Crystal & Space group & System & Method & Remark & Result \\
\hline
W$_{3}$Ag & Cmmm & at 4.5 GPa & DFT (PBEsol) & - & longest W–neighbour distance in the first coordination sphere 3.188 angstrom; change in cell volume -1.727 % \\
Ba$_{2}$CrReO$_{6}$ & Fm-3m & - & PBE+U & doubtful & average DOS within approximately ±0.2 eV of the Fermi level 0.313 states/eV per atom; DOS spin polarization near E$_{F}$ -100 %; largest single-site spin moment (m$_{max}$) 2.703 μB \\
La$_{2}$Co$_{12}$P$_{7}$ & P-6 & - & DFT (PBE) & - & cell volume per atom 12.5 Å³ per atom \\
germanium disulfide (GeS$_{2}$) & - & 2D form & DFT (PBE) & - & calculated direct band gap 1.706 eV \\
yttrium orthoaluminate (YAlO$_{3}$) & R-3c & +2.25% biaxial strain parallel to (0001), zero out-of-plane strain & DFT (PBEsol) & without LO-TO splitting & maximum zone-center phonon frequency (no LO-TO splitting) 709 cm-1 \\
Y$_{4}$PN$_{3}$ & Pm-3m & - & DFT-LDA & - & cell volume per atom 15.9 Å³ per atom \\
tungsten diphosphide (WP$_{2}$) & Cmc2$_{1}$ & +1.2% [100] uniaxial strain & DFT (PBE) & - & average DOS within approximately ±0.2 eV of the Fermi level 0.182 states/eV per atom \\
ordered TiPtGe$_{0.5}$Si$_{0.5}$ & Pmn2$_{1}$ & +1% [010] uniaxial strain & MACE-MPA-0 (machine-learned potential) & - & cell volume per atom 15.5 Å³ per atom \\
Ba$_{3}$ZrTi$_{2}$O$_{9}$ & Pmm2 & at 2.5 GPa & r2SCAN meta-GGA & doubtful & hole effective mass (harmonic mean over directions) 1.308 m_0 \\
TiSiC2 & P63mc & - & DFT (PBEsol) & - & lattice parameter a 3.169 angstrom; c lattice constant 10.64 angstrom; density 3.589 g/cm^3; average nearest-neighbor distance 1.928 angstrom; shortest C–neighbor distance in the first coordination shell 1.902 angstrom; longest C–neighbour distance in the first coordination sphere 2.064 angstrom \\
SiH & P-3m1 & - & rev-vdW-DF2 & - & B$_{0}$ 25 GPa \\
BiSbSeTe$_{2}$ & - & 2D form & optB88-vdW & doubtful & electron affinity χ 4.72 eV \\